DFT results

GGA-PBE predicts that TbB4 in P4/mbm has a formation energy of -0.60 eV per atom.
r²SCAN predicts that Ca₃Mn₃Sn₂Ge in P-62m (remark: the magnetic order is undecided) has a total magnetic moment per atom of 0.00 Bohr magnetons per atom.
r²SCAN predicts that LiGdSiTe₄ in Pnma has a crystallographic density Dx of 5.06 g/cc, an E_compound − E_competing phases of 64 meV per atom and a cohesive energy of the solid of 3.61 eV per atom.
r²SCAN gives CuMnCl₄ in I-4 a total magnetic moment per atom of 0.67 Bohr magnetons per atom.
r2SCAN+rVV10 predicts that YbTe in F-43m has a crystallographic density Dx of 5.86 g/cc and a cohesive energy of the solid of 3.81 eV per atom.
r²SCAN gives Ti₂WO₆ in P4₂/mnm a mean atomic volume of 10.7 Å^3/atom.
GGA-PBE predicts that LiAlB4 in P6/mmm has a mean atomic volume of 8.7 Å^3/atom.
r²SCAN predicts that In2Cr6Se5S7 in Imm2 has a total magnetic moment per atom of 0.90 Bohr magnetons per atom.
r²SCAN predicts that GdMg in P4/mmm has a crystallographic density Dx of 5.33 g/cc, an E_compound − E_competing phases of -13 meV per atom, a cohesive energy of the solid of 2.96 eV per atom and an electronic density of states at the Fermi level N(EF) of 0.72 per eV per atom. In experiments on GdMg (CsCl type, Pm-3m), the density is 5.442 g/cm³ (powder, 302 K, X-ray diffraction).
r²SCAN gives TlThF₅ in Cmcm a total magnetic moment per atom of 0.00 Bohr magnetons per atom.
GGA-PBE predicts that MgNiMn₃O₈ in Cm has a total magnetic moment per atom of 0.54 Bohr magnetons per atom.
r²SCAN gives GdAu in Pnma a calculated Eg of 0.00 eV.
r²SCAN gives Ni4As3Se5 in R3 a mean atomic volume of 17.0 Å^3/atom.
r2SCAN+D4 predicts that S₃O₄Cl₆ in C2 has a crystallographic density Dx of 2.17 g/cc and an E_compound − E_competing phases of 162 meV per atom.
the learned potential PET-OMATPES, at its own relaxed structure and not DFT's gives SrUTi2O6 in Pmn21 a V0 (MLIP-relaxed structure) of 12.04 Å^3/atom, a MLIP formation energy (MLIP-relaxed structures) of -3.324 eV per atom and a machine-learned force field energy above the hull of competing phases at MLFF-optimised geometries of 59 meV per atom.
HSE predicts that CsAgPO4 in Cmme has a max. atomic moment of 0.48 Bohr magnetons, a spontaneous magnetization of 0.00 T and an energy gain of the FM state over the most stable alternative spin configuration of -51 meV per magnetic atom.